trigonal Sn9Si2C in P3m1 (-2.4% uniaxial strain along [1-100], other dimensions held) was studied in DFT (r2SCAN), where its density of states N(E) averaged over approximately EF ± 0.4 eV equals 0.186 states/eV per atom, its strain energy per atom equals 5.237 meV atom⁻¹ and its uniaxial stress σ (positive in tension) equals -2.232 GPa.
LaCoNb2O7Br in P4/mmm (-1.5% biaxial strain in the (001) plane) was studied in TASK, where its density of states N(E) averaged over approximately EF ± 0.4 eV equals 0.235 states/eV per atom, its spin polarization near EF equals -98.56 % and its largest local magnetic moment (spin contribution) equals 2.695 μB.
trigonal KNaPH in P3m1 (+3% uniaxial strain along [11-20], other dimensions held) was studied in BEEF-vdW, where its theoretical direct band gap equals 1.179 eV.
Within hybrid DFT (HSE06), 15R-zinc(II) sulfide (+1.5% shear strain between [1-100] and [11-20]) is found to have a theoretical direct band gap of 3.414 eV. When unstrained ZnS (cubic, F-43m) is measured, the band gap is 3.8 eV (single crystal).
Within WC, tetragonal Fe2CoNi in P4/mmm is found to have a net magnetic moment μ of 1.93 μ_B/atom.
Within DFT (r2SCAN), triclinic SnSiGeO6 in P1 is found to have an a-axis lattice constant of 4.878 Å, a length of lattice vector b of 5.184 Å, a unit-cell parameter c of 5.754 Å, a D_calc of 4.051 g/cm3, an average distance from each atom to its closest neighbor of 1.698 Å and a min. Si–1NN distance of 1.614 Å.
Within HISS, cubic La2Pd2O7 in Fd-3m is found to have a theoretical direct band gap of 3.211 eV.
Within r2SCAN+rVV10, LaNiRuSn2 in P4/nmm is found to have a density of states N(E) averaged over approximately EF ± 0.2 eV of 0.535 states/eV per atom.